Simulation summary

Compound; Space group; Case; Method; Remark; Result
aqueous-phase ligand exchange [Zn(NO3)2(H2O)4] + NO3⁻ ⇌ [Zn(NO3)3(H2O)3]⁻ + H2O; -; ligand, in any protonation state: nitrate; r2SCAN-D4/SMD//B3LYP-D4 with no outer waters; "the same calculation in ωB97M-V/SMD missed its lab check; the method's mean absolute error on like measurements is 10.1 log units"; lg K for complex formation at 25 °C 0.2
m-zirconium dioxide; -; Mg_{Zr}-Y_{Zr}, charge 0, spin 1/2, about C1 symmetry, nucleus: O with 1 O at 1.32 Å, 1 Mg at 2.30 Å and 1 Zr at 2.32 Å, with the most spin; DFT-HSE06; -; "smallest-magnitude principal value of the ¹⁷O hyperfine tensor 39.0 MHz; oxygen-17 hyperfine interaction tensor eigenvalue with the middle absolute value 42.5 MHz; ¹⁷O HFC principal value Aii (greatest in magnitude) -207 MHz; core contribution to the ¹⁷O Fermi contact term 67.8 MHz"
bare TiN(100); -; "C atom (in C2H6N; bonded to 3 H and N; one of 2 alike) of the adsorbed product of the step W(NtBu)2(NMe2)2 → W(NtBu)2(NMe2)* + NMe2*, coverage 0.86 per nm²"; r2SCAN ΔSCF on r2SCAN+rVV10 geometries; "not checked against measurements; the product may have lower forms"; initial-state part of the C 1s shift (relative to C bonded to 3 H and N in gaseous W(NtBu)2(NMe2)2, after adding the adsorbate-free surface's work function) -0.38 eV
diamond-cubic germanium; -; N_{Ge}-Si_{Ge}, at the measured lattice, charge 0, spin 1/2, about Cs symmetry, nucleus: Ge with 4 Ge at 2.45 Å, 6.17 Å from the atom with the most spin, mean of 2 alike; PBEsol on HSE06 geometries; -; atomic spin population (Voronoi partitioning) 0.017 electrons
amorphous gallium zinc oxide with an atomic Ga:Zn ratio of 1:2; -; "O atom (bonded to 4 Zn; 2.13 Å from the defect) at an O vacancy with one H 3.9 Å away (charge -1; as H on metal; the missing O was bonded to 4 Zn; the metals nearest to the vacant site are Zn at 1.6 Å, Zn at 1.8 Å, Zn at 1.9 Å, Zn at 2.1 Å and Zn at 2.9 Å)"; LAK on r2SCAN geometries; "such values missed their lab check; a learned potential made the glass; it may ionize in a larger cell; metals trap two of the electrons, and in HSE06 such forms are almost never as stable as charge +1"; ¹⁷O QCC (C_Q) 0.36 MHz
amorphous In-Ga-Zn oxide (In:Ga:Zn = 2:3:1); -; "O atom (neighbours Ga at 1.88 Å (which has 4 O), Zn at 1.94 Å (4 O), In at 2.33 Å (5 O); 1.53 Å from the defect) at an O vacancy (charge +2; the missing O was bonded to 2 In, 1 Ga and 1 Zn; nearest metals Ga at 1.7 Å, Zn at 2.1 Å, In at 2.4 Å, In at 2.5 Å and In at 3.5 Å), 1 eV broadening, energy scale calibrated to ZnO's measured peak"; r2SCAN with half a core hole; "not checked against measurements; a learned potential made the glass; includes a lasting rearrangement of the glass"; "O K-edge XAS peak cross-section (1st of 3 peaks) 1.25 Mb; O K-edge absorption cross section at the 2nd of 3 peaks 1.16 Mb; O K-edge XAS peak height (absolute cross section, 3rd of 3 peaks) 0.49 Mb"
zinc-blende indium antimonide; F-43m, #216; Pb_{In}, Δμi = 0 for all elements, relative to the elemental phases; DFT-HSE06; "an unsure finite-size correction; not checked against measurements"; "formation energy with the Fermi level at midgap 0.79 eV; ground-state defect charge for EF − EV = Eg/2 1 e; defect formation energy of the +1 charge state for EF at the valence band edge 0.61 eV"
SiO2 (amorphous, surface OH: 4.1 nm⁻²); -; band of the symmetric C-H stretch of CH3 bonded to C (one mode per cell) at the reacting site after the step O-H* + O-Si(nPr)Cl2* → (O)2Si(nPr)Cl* + HCl (earlier: Si(nPr)Cl3 binds at O-H and loses Cl as HCl), 1.5 nm² per periodic cell; rev-vdW-DF2; "such values missed their lab check in r2SCAN+rVV10; one small patch, and a learned potential made the glass; the product may have lower forms"; harm. freq. 2936 cm⁻¹
pristine Mo(110); -; "C atom (bonded to H and 2 C, and to Mo of the surface; C-C 1.44 to 1.46 Å, C-surface Mo 2.20 Å; one of 3 alike) of intact adsorbed PhSH, surface coverage 0.89 nm⁻²"; r2SCAN ΔSCF on r2SCAN+rVV10 geometries; "not checked against measurements; at best metastable, as a reacted form is lower"; "core-level C 1s binding-energy shift (relative to C bonded to H and 2 C in gaseous PhSH, a mean over 3 such atoms, after adding the adsorbate-free surface's work function) -1.57 eV; initial-state part of the C 1s shift (relative to C bonded to H and 2 C in gaseous PhSH, a mean over 3 such atoms, after adding the adsorbate-free surface's work function) 1.15 eV; final-state (screening) part of the C 1s shift (relative to C bonded to H and 2 C in gaseous PhSH, a mean over 3 such atoms, after adding the adsorbate-free surface's work function) -2.72 eV"
B4 zinc oxide; -; C_{O}, defect charge +3, spin moment 1 μB, off-center C in a vacancy-interstitial-like configuration, scattering by free carriers excluded, direction-averaged; HSE06 (partly with r2SCAN force constants) + T-matrix and Boltzmann transport; "the same calculation in r2SCAN missed its lab check on dopants that give free carriers; the defect's scattering is probably a little low; leaves out scattering by the defect's spin or reorientation; rough, as an atom is too loosely held to be harmonic"; "kL (300 K, defect conc. 1e17 cm⁻³) 53.7 W m⁻¹ K⁻¹; phonon heat conductivity for 1 × 10¹⁸ defects per cubic centimetre at 300 K 50.4 W m⁻¹ K⁻¹; phonon contribution to the thermal conductivity at 300 K with 1 × 10¹⁹ defects per cm³ 35.6 W m⁻¹ K⁻¹; 300 K lattice thermal conductivity at a defect density of 1E20 cm-3 13.9 W m⁻¹ K⁻¹; κL at 300 K with 1 × 10²¹ defects/cm³ 3.27 W m⁻¹ K⁻¹"
pristine Al(111); -; "F atom (bonded to C; F-C 1.34 Å; one of 2 alike) of intact adsorbed hexafluorobutadiene, surface coverage 0.91 nm⁻²"; r2SCAN ΔSCF on r2SCAN+rVV10 geometries; "not checked against measurements; at best metastable, as a reacted form is lower"; "ΔEB(F 1s) + Φ(adsorbate-free surface), relative to gaseous C4F6 F bonded to C at 1.35 Å -2.79 eV; initial-state part of the F 1s shift (relative to F bonded to C in gaseous C4F6, F-C 1.35 Å, after adding the adsorbate-free surface's work function) -0.67 eV; final-state (screening) part of the F 1s shift (relative to F bonded to C in gaseous C4F6, F-C 1.35 Å, after adding the adsorbate-free surface's work function) -2.12 eV"
diamond cubic Si; Fd-3m; Pt on Si's site next to Sb on Si's site, charge 0, spin 1/2, about Cs symmetry, nucleus: Si with 4 Si at 2.35 to 2.37 Å, 3.85 Å from the atom with the most spin, mean of 2 alike; r2SCAN on HSE06 geometries; the isotropic part lacks core polarization; "isotropic part of the ²⁹Si hyperfine tensor -40.2 MHz; ²⁹Si anisotropic hyperfine parameter b (with A∥ = a + 2b) -4.78 MHz"
Ti-O bond breaking by H2O in the water-solvated TiF3-OTi(OH)3 cluster model of TiO2; -; hydrolyzed in pure water, 3 more waters included explicitly; LC-ωPBE-D3(BJ)/SMD//B3LYP-D4; "this method missed its lab check; the metal has fewer neighbors than in many solids, so may react far more easily than its film; the metal may hold too few waters; ωB97M-V's barriers on metals are below measured ones; forms with a further bridge, which can be much lower, were left out"; "ΔG‡ at 25 °C (maximum rise in G from the reactants or any prior minimum) 47.4 kJ/mol; log10 of the reaction rate per bond in 1/s from the Eyring equation for pure water at 25 °C 4.5"
amorphous Al2O3 film surface carrying 7.2 fluorine atoms per nm²; -; ligand transfer F* + HI → I* + HF, which hands I to a top Al atom (originally bonded to 2 O and 2 F), 1.11 nm² slab cell; transition-state theory on rev-vdW-DF2//r2SCAN+rVV10; "r2SCAN+rVV10 missed its lab check on barriers; a lower path may exist; one patch of a glass that a learned potential made; the barrier may be largely the molecule's release from another site; the surface is metastable, as it has a lower form"; "log10(rate/s⁻¹) per free site, from the gas at 1 Torr and 150 °C -1.4; log10(rate/s⁻¹) per free site, from the gas at 1 Torr and 250 °C -0.7; log10(rate/s⁻¹) per free site, from the gas at 1 Torr and 350 °C -0.2; base-10 logarithm of the forward rate constant in s⁻¹ at 150 °C, with the adsorbed state as the initial state 3.0; base-10 logarithm of the forward rate constant in s⁻¹ at 250 °C, with the adsorbed state as the initial state 4.8; base-10 logarithm of the forward rate constant in s⁻¹ at 350 °C, with the adsorbed state as the initial state 6.0"
amorphous In-Ga oxide (In:Ga = 2:1); -; "In atom (bonded to 5 O; 2.76 Å from the defect) at interstitial H (charge -1; as a hydroxyl; nearest metals In at 2.8 Å, In at 2.8 Å, In at 3.0 Å, In at 3.0 Å and In at 3.2 Å)"; DFT-r2SCAN; "not checked against measurements; a learned potential made the glass; metals trap two of the electrons, and in HSE06 such forms are almost never as stable as charge +1; includes a lasting rearrangement of the glass; without the cell's charged background, about 0.2 eV higher per unit of positive charge; with the core hole its sign may differ"; "In 1s binding energy shift without final-state effects, relative to the In average in the defect-free film -0.01 eV; initial-state In 1s core-level shift (CLS) from the same atom's binding energy in the pristine structure -0.05 eV"
wurtzite AlN; P63mc; Mg on Al's site next to Ti on Al's site, charge +1, spin 1/2, about Cs symmetry, nucleus: N with 4 Al at 1.89 to 1.90 Å, 2.91 Å from the atom with the most spin; DFT-HSE06; -; p contribution to the site's PAW-sphere spin magnetisation 0.045 electrons
(111) face of β-PbF2; -; reaction Pb* + 2 F* + 2 NH3(g) → Pb vacancy + PbF2(NH3)2(g) at a top Pb atom (originally bonded to 7 F), 1.35 nm² slab cell; r2SCAN+rVV10; "not checked against measurements; the vacancy's form may be peculiar to r2SCAN+rVV10"; overall reaction energy per atom removed 1.18 eV
elementary step CH3OH* → CH3* + OH* over Ru(0001) in the presence of 5.9 preadsorbed CO species per nm²; -; slab cell with a surface area of 1.02 nm²; harmonic transition-state theory on RPBE//rev-vdW-DF2; -; "log10 of the rate constant of the forward reaction in s⁻¹ at 200 °C -6.1; log10 of the rate constant of the forward reaction in s⁻¹ at 300 °C -2.6; log10 of the rate constant of the forward reaction in s⁻¹ at 400 °C -0.2; 300 °C reverse rate constant per site at unit coverages, log10(k/s⁻¹) -7.1; log10 of the reactive sticking probability at 300 °C, assuming no blocking by the layer -19.5"
MgZn3Se4; P-43m, #215; In_{Zn}, atomically ordered alloy; DFT-r2SCAN; this charge state isn't settled; "shortest In–Se separation, defect charge 0 2.75 angstrom; In displacement from the ideal lattice site, charge state 0 0.04 angstrom"
cubic Y2O3; Ia-3; Zr on Y's site, on the Y site with 6 O neighbours at a mean 2.28 Å, net spin 0 μB at charge +1 and 1 μB at charge 0, in a metastable form at charge +1; DFT-r2SCAN; "from an extrapolated curve; such barriers missed their lab check, and real ones can be far lower"; "classical electron-capture energy barrier from the crossing of the configuration-coordinate curves, initial charge +1 0.11 eV; Marcus-theory energy barrier to electron capture, initial charge +1 0.12 eV"
adsorbate-free rutile-type GeO2(110); -; ordered monolayer of the carboxylic acid C7H6O2 (R-COOH → RCOO* + H*, R = phenyl, H* on a surface anion), areal density 4.2 nm⁻², 3-molecule supercell; r2SCAN+rVV10 on rev-vdW-DF2 geometries; "not checked against measurements; sensitive to the slab's thickness"; monolayer formation energy per molecule from the uncoated substrate and the vapor (negative values favorable) -2.34 eV
hydroxylated (-111)-oriented monoclinic HfO2 surface with 2.3 × 10¹⁴ terminal and 2.3 × 10¹⁴ bridging OH per cm²; -; "band of the Hf-O stretch of O bonded to Hf and Mo (mixed with the antisymmetric Hf-O stretch of O bonded to three Hf and Mo; the higher in wavenumber of 2 such; 2 modes per cell) at the reacting site after the step O-H* + O-MoO2Cl* → (O)2MoO2* + HCl (earlier: MoO2Cl2 binds at O-H and loses Cl as HCl), 1.3 nm² per periodic cell"; r2SCAN+rVV10; "such values missed their lab check in r2SCAN+rVV10; other bonds also changed, which the equation doesn't show; the product may have lower forms; less sure, as it couples to atoms that were held"; "ν̃_harm of the band's lowest-wavenumber component 530 cm⁻¹; harmonic frequency ω of the band's highest-frequency mode 540 cm⁻¹"
hafnium silicate; I4_1/amd, #141; Ge_{Hf}, μ_tot(q = 0) = 0 μB, μ_tot(q = -1) = 1 μB; DFT-HSE06; one charge is never the lowest (negative U); "ε(1−/0) − Ev 4.05 eV; Ec − ε(1−/0) 3.20 eV"
the gas-phase dissociative electron attachment e⁻ + MgH(NEt2) → MgH + NEt2⁻; -; -; CCSD(T)//ωB97X-D3(BJ); not checked against measurements; thermochemical threshold at 0 K 2.43 eV